First-principles data

CaYPd4Sn2 [P-6m2] by r²SCAN => E_form -0.83 eV per atom
TiMo7 [P4/mmm] by r²SCAN => E_form -0.09 eV per atom